formula, system, method, remark, result
hexagonal ZnO (P63mc) with In substituting for 6.25% of the Zn atoms (2.6×10²¹ cm⁻³), "periodic array of neutral dopants, at the undoped r2SCAN lattice, no spin-orbit coupling", LAK on r2SCAN geometries, not checked against measurements, "doped-to-undoped band velocity ratio at the Fermi surface, corrected for supercell band folding 0.96; fraction of spectral weight remaining in the unfolded band at the Fermi surface (FS) 88 %; indium admixture in the band at the Fermi energy 16 %; projected weight of the undoped band on the atom to be replaced, at the Fermi surface 2.7 %"
"Zr-substituted beta-Ga2O3 (C2/m, Ga-site fraction 1.67%, dopant concentration 6.3×10²⁰ cm⁻³)", "periodic array of neutral dopants, site beside 6 O, at the undoped r2SCAN lattice, no spin-orbit coupling", LAK on r2SCAN geometries, not checked against measurements, "doped-to-undoped band velocity ratio at the Fermi surface, corrected for supercell band folding 0.98; fraction of spectral weight remaining in the unfolded band at the Fermi surface (FS) 98 %; zirconium admixture in the band at the Fermi energy 0.7 %; projected weight of the undoped band on the atom to be replaced, at the Fermi surface 0.9 %"
ZnO (P63mc) with Al on 2.78% of the Zn sites (1.2×10²¹ cm⁻³), "periodic array of neutral dopants, at the undoped r2SCAN lattice, no spin-orbit coupling", HSE06 on r2SCAN geometries, not checked against measurements, "doped-to-undoped band velocity ratio at the Fermi surface, corrected for supercell band folding 1.02; fraction of spectral weight remaining in the unfolded band at the Fermi surface (FS) 99 %; aluminum admixture in the band at the Fermi energy 0.7 %; projected weight of the undoped band on the atom to be replaced, at the Fermi surface 1.3 %"
"Ge-substituted InAs (F-43m, As-site dopant fraction 6.25%, dopant concentration 1.1×10²¹ cm⁻³)", "periodic array of neutral dopants, at the undoped r2SCAN+rVV10 lattice, no spin-orbit coupling", r2SCAN, not checked against measurements, "doped-to-undoped band velocity ratio at the Fermi surface, corrected for supercell band folding 1.04; fraction of spectral weight remaining in the unfolded band at the Fermi surface (FS) 75 %; germanium admixture in the band at the Fermi energy 13 %; projected weight of the undoped band on the atom to be replaced, at the Fermi surface 4.5 %"
InP (F-43m) with Se on 1.56% of the P sites (3.1×10²⁰ cm⁻³), "periodic array of neutral dopants, at the undoped r2SCAN+rVV10 lattice, no spin-orbit coupling", r2SCAN, not checked against measurements, "doped-to-undoped band velocity ratio at the Fermi surface, corrected for supercell band folding 0.98; fraction of spectral weight remaining in the unfolded band at the Fermi surface (FS) 98 %; selenium admixture in the band at the Fermi energy 2.4 %; projected weight of the undoped band on the atom to be replaced, at the Fermi surface 0.6 %"
"4.5×10²⁰ cm⁻³ As-doped SiC (polytype 3C, F-43m, Si-site dopant fraction 0.926%)", "periodic array of neutral dopants, at the undoped r2SCAN lattice, no spin-orbit coupling", LAK on r2SCAN geometries, not checked against measurements, "doped-to-undoped band velocity ratio at the Fermi surface, corrected for supercell band folding 1; fraction of spectral weight remaining in the unfolded band at the Fermi surface (FS) 99 %; arsenic admixture in the band at the Fermi energy 1.7 %; projected weight of the undoped band on the atom to be replaced, at the Fermi surface 0.7 %"
3C polytype of SiC (F-43m) with arsenic substituting for 6.25% of the carbon at a dopant density of 3.0×10²¹ cm⁻³, "periodic array of neutral dopants, at the undoped r2SCAN lattice, no spin-orbit coupling", TASK on r2SCAN geometries, not checked against measurements, "doped-to-undoped band velocity ratio at the Fermi surface, corrected for supercell band folding 1.03; fraction of spectral weight remaining in the unfolded band at the Fermi surface (FS) 79 %; arsenic admixture in the band at the Fermi energy 4.9 %; projected weight of the undoped band on the atom to be replaced, at the Fermi surface 1.6 %"
2H-MoS2 (P63/mmc) with Nb on 12.5% of the Mo sites (2.3×10²¹ cm⁻³), "bulk layered crystal, periodic array of neutral dopants, at the undoped r2SCAN+rVV10 lattice, no spin-orbit coupling", LAK on r2SCAN+rVV10 geometries, not checked against measurements; the band is ill-defined at some k-points, "doped-to-undoped band velocity ratio at the Fermi surface, corrected for supercell band folding 1.04; fraction of spectral weight remaining in the unfolded band at the Fermi surface (FS) 81 %; niobium admixture in the band at the Fermi energy 3.8 %; projected weight of the undoped band on the atom to be replaced, at the Fermi surface 7.9 %"
GaN (P63mc) with Ge on 2.08% of the Ga sites (9.2×10²⁰ cm⁻³), "periodic array of neutral dopants, at the undoped r2SCAN lattice, no spin-orbit coupling", r2SCAN, not checked against measurements, "doped-to-undoped band velocity ratio at the Fermi surface, corrected for supercell band folding 1; fraction of spectral weight remaining in the unfolded band at the Fermi surface (FS) 97 %; germanium admixture in the band at the Fermi energy 2.1 %; projected weight of the undoped band on the atom to be replaced, at the Fermi surface 0.7 %"
"Si-substituted InP (F-43m, In-site dopant fraction 6.25%, dopant concentration 1.2×10²¹ cm⁻³)", "periodic array of neutral dopants, at the undoped r2SCAN+rVV10 lattice, no spin-orbit coupling", LAK on r2SCAN geometries, "not checked against measurements; the mass is rough, as the band is strongly mixed", "doped-to-undoped band velocity ratio at the Fermi surface, corrected for supercell band folding 0.96"
"InP:Be (F-43m, N_Be = 6.1×10²⁰ cm⁻³, 3.12% of In sites)", "periodic array of neutral dopants, at the undoped r2SCAN+rVV10 lattice, no spin-orbit coupling", HSE06 on r2SCAN geometries, not checked against measurements, "doped-to-undoped band velocity ratio at the Fermi surface, corrected for supercell band folding 0.98; fraction of spectral weight remaining in the unfolded band at the Fermi surface (FS) 98 %; beryllium admixture in the band at the Fermi energy 0.4 %; projected weight of the undoped band on the atom to be replaced, at the Fermi surface 0.8 %"
diamond-structure Ge (Fd-3m) in which C replaces 1.85% of the atoms (N_C = 8.1×10²⁰ cm⁻³), "periodic array of neutral dopants, at the undoped r2SCAN lattice, no spin-orbit coupling, conduction band edge taken at L", TASK on r2SCAN geometries, not checked against measurements; the doped cell is a semimetal, "ratio of doped to pristine conduction band velocity where E_F would lie with one electron per dopant, corrected for the array's zone folding 0.90; unfolded CB spectral weight at E_F assuming 1 e⁻ per dopant 72 %; contribution of carbon orbitals to the conduction band at the hypothetical Fermi surface for one electron per dopant 5.4 %; fraction of the conduction band on the replaced host atom prior to doping, at the filling level for one electron per dopant 1.9 %"
3C polytype of SiC (F-43m) with germanium substituting for 3.12% of the carbon at a dopant density of 1.5×10²¹ cm⁻³, "periodic array of neutral dopants, at the undoped r2SCAN lattice, no spin-orbit coupling", HSE06 on r2SCAN geometries, not checked against measurements, "ratio of doped to pristine conduction band velocity where E_F would lie with one electron per dopant, corrected for the array's zone folding 1; unfolded CB spectral weight at E_F assuming 1 e⁻ per dopant 92 %; contribution of germanium orbitals to the conduction band at the hypothetical Fermi surface for one electron per dopant 2.7 %; fraction of the conduction band on the replaced host atom prior to doping, at the filling level for one electron per dopant 0.9 %"
heavily Sn-doped Si3Ge (P-4m2) with 6.25% substitution on the Ge sublattice (7.5×10²⁰ cm⁻³), "ordered alloy, periodic array of neutral dopants, at the undoped r2SCAN lattice, no spin-orbit coupling", LAK on r2SCAN geometries, not checked against measurements, "ratio of doped to pristine conduction band velocity where E_F would lie with one electron per dopant, corrected for the array's zone folding 1; unfolded CB spectral weight at E_F assuming 1 e⁻ per dopant 99 %; contribution of tin orbitals to the conduction band at the hypothetical Fermi surface for one electron per dopant 1.7 %; fraction of the conduction band on the replaced host atom prior to doping, at the filling level for one electron per dopant 1.6 %"
"SiGe:Bi (F-43m, N_Bi = 2.2×10²⁰ cm⁻³, 0.926% of Si sites)", "ordered alloy, periodic array of neutral dopants, at the undoped r2SCAN lattice, no spin-orbit coupling", TASK on r2SCAN geometries, not checked against measurements, "doped-to-undoped band velocity ratio at the Fermi surface, corrected for supercell band folding 1; fraction of spectral weight remaining in the unfolded band at the Fermi surface (FS) 83 %; bismuth admixture in the band at the Fermi energy 1.2 %; projected weight of the undoped band on the atom to be replaced, at the Fermi surface 0.4 %"
Ge (Fd-3m) with B on 1.85% of the Ge sites (8.1×10²⁰ cm⁻³), "periodic array of neutral dopants, at the undoped r2SCAN lattice, no spin-orbit coupling, conduction band edge taken at L", TASK on r2SCAN geometries, not checked against measurements, "doped-to-undoped band velocity ratio at the Fermi surface, corrected for supercell band folding 0.99; fraction of spectral weight remaining in the unfolded band at the Fermi surface (FS) 99 %; boron admixture in the band at the Fermi energy 1.4 %; projected weight of the undoped band on the atom to be replaced, at the Fermi surface 1.9 %"